- rhombohedral ordered Si0.125Ge0.875 (R3): GFN1-xTB (tight binding) mean density of states in a window of roughly ±0.4 eV centred on E_F 0.230 states/eV per atom, frequency of the highest optical mode at Γ in the computed cell 296.2 cm⁻¹, alloy formation energy referenced to the Ia-3 phases of silicon and germanium -23.23 meV per atom
- LaY3Ag2 (P4/mmm): PBEsol+SOC mean density of states in a window of roughly ±0.4 eV centred on E_F 1.106 states/eV per atom
- tetragonal ordered Mo0.5W0.5Pt4 (P4/m): OFR2 mean density of states in a window of roughly ±0.4 eV centred on E_F 0.856 states/eV per atom
- monoclinic Pt3S4Te2 (C2/m): rev-vdW-DF2 mean density of states in a window of roughly ±0.4 eV centred on E_F 0.204 states/eV per atom
- NiSi2 (Pnnm): r2SCAN+rVV10 mean density of states in a window of roughly ±0.4 eV centred on E_F 0.298 states/eV per atom
- trigonal NbTi5C6 (P-3m1), [0001] axis strained by +3%, remaining dimensions unchanged: HSE06 mean density of states in a window of roughly ±0.4 eV centred on E_F 0.162 states/eV per atom, E_strain 15.94 meV per atom, uniaxial tensile stress (negative in compression) 16.25 GPa
- anti-CdI2-type Ti2O (P-3m1): EV93 mean density of states in a window of roughly ±0.4 eV centred on E_F 0.391 states/eV per atom
- monoclinic Lu2InSn3O6 (C2/m), biaxially strained by -3% in the (010) plane: PBEsol+D3(BJ) mean density of states in a window of roughly ±0.4 eV centred on E_F 0.133 states/eV per atom
- orthorhombic Ti2PtNiSi2 (Pmn21), constrained to the Ti2PtPdSi2 lattice: WC (remark: doubtful: the average over energy may be far from the value at the Fermi level itself, and can even change the other way) mean density of states in a window of roughly ±0.4 eV centred on E_F 0.548 states/eV per atom
- hexagonal TaWN2 (P-6): r2SCAN mean density of states in a window of roughly ±0.4 eV centred on E_F 0.424 states/eV per atom
- monoclinic Hf2AlSi2 (C2/m): HSE06 mean density of states in a window of roughly ±0.4 eV centred on E_F 0.343 states/eV per atom
- trigonal VMo2Co9 (P-3m1): optB86b-vdW mean density of states in a window of roughly ±0.4 eV centred on E_F 0.969 states/eV per atom
- tetragonal Ti3RhCo2 (P4/mmm): PBEsol+SOC mean density of states in a window of roughly ±0.4 eV centred on E_F 1.217 states/eV per atom, max. abs. orbital moment on a single atom 0.018 μB
- tetragonal LiRb2N (P-4m2): mTASK mean density of states in a window of roughly ±0.4 eV centred on E_F 0.529 states/eV per atom
- orthorhombic Zr2Al (Amm2): HSE06 mean density of states in a window of roughly ±0.4 eV centred on E_F 0.516 states/eV per atom
- orthorhombic FeGa2 (Pmmm): PBEsol mean density of states in a window of roughly ±0.4 eV centred on E_F 0.639 states/eV per atom, Hill-averaged shear modulus G_H 66.59 GPa, aggregate Young's modulus Y (VRH) 169.2 GPa, frequency of the highest optical mode at Γ in the computed cell 334.7 cm⁻¹, largest atomic spin magnetic moment 0.896 μB, ν_H 0.271
- monoclinic Mo2WRu3Ni6 (C2/m): r2SCAN+SOC mean density of states in a window of roughly ±0.4 eV centred on E_F 0.840 states/eV per atom
- CoPt3Si8 (Pm-3m): vdW-DF2 mean density of states in a window of roughly ±0.4 eV centred on E_F 0.314 states/eV per atom
- Ti2TaNbCu8 (C2/m): GAM mean density of states in a window of roughly ±0.4 eV centred on E_F 0.514 states/eV per atom
- orthorhombic Y2Mn2FeCoGe4 (C222): TM mean density of states in a window of roughly ±0.4 eV centred on E_F 0.680 states/eV per atom, electron spin polarization in an energy window around E_F 1.63 %, largest atomic spin magnetic moment 3.013 μB
- monoclinic Sr2N2Cl (C2/c): r2SCAN mean density of states in a window of roughly ±0.4 eV centred on E_F 0.387 states/eV per atom
- tetragonal V2IrRh5 (I4/mmm): LDA mean density of states in a window of roughly ±0.4 eV centred on E_F 0.748 states/eV per atom
- orthorhombic germanium (Ge) (Cmcm): LDA mean density of states in a window of roughly ±0.4 eV centred on E_F 0.073 states/eV per atom, frequency of the highest optical mode at Γ in the computed cell 295.4 cm⁻¹
- tetragonal CrAl2ScN (P4/mmm): PBEsol mean density of states in a window of roughly ±0.4 eV centred on E_F 0.853 states/eV per atom, electron spin polarization in an energy window around E_F -8.25 %
- MgLaY (I4mm): PBEsol mean density of states in a window of roughly ±0.4 eV centred on E_F 1.173 states/eV per atom, Hill-averaged shear modulus G_H 24.47 GPa, aggregate Young's modulus Y (VRH) 60.17 GPa, frequency of the highest optical mode at Γ in the computed cell 219.0 cm⁻¹, mixing energy relative to MgLa2 and MgY2 in the P4/mmm structure -1.262 meV per atom, ν_H 0.230
- orthorhombic Sc4CuRuAg4 (Cmmm): N12 mean density of states in a window of roughly ±0.4 eV centred on E_F 0.595 states/eV per atom
- BaMgZnGa2 (F222): r2SCAN mean density of states in a window of roughly ±0.4 eV centred on E_F 0.471 states/eV per atom
- orthorhombic AuNi5 (Cmmm): r2SCAN mean density of states in a window of roughly ±0.4 eV centred on E_F 1.111 states/eV per atom, electron spin polarization in an energy window around E_F -72.91 %, largest atomic spin magnetic moment 0.786 μB
- orthorhombic Ta2VN3 (Ima2): OFR2 mean density of states in a window of roughly ±0.4 eV centred on E_F 0.245 states/eV per atom
- cubic MnFe3 (Pm-3m): PBEsol (remark: doubtful) mean density of states in a window of roughly ±0.4 eV centred on E_F 1.548 states/eV per atom, Hill-averaged shear modulus G_H 180.2 GPa, aggregate Young's modulus Y (VRH) 455.1 GPa, frequency of the highest optical mode at Γ in the computed cell 208.3 cm⁻¹, alloy formation energy referenced to the Fm-3m phases of iron and manganese -27.84 meV per atom, ν_H 0.263
- tetragonal Ti3Te2 (I4/mmm): rSCAN mean density of states in a window of roughly ±0.4 eV centred on E_F 0.776 states/eV per atom
- Cd3HgSb4As4 (R3m), +4.5% biaxial strain in the (0001) plane: HSE06 mean density of states in a window of roughly ±0.4 eV centred on E_F 0.305 states/eV per atom, mean in-plane stress (negative in compression) 2.360 GPa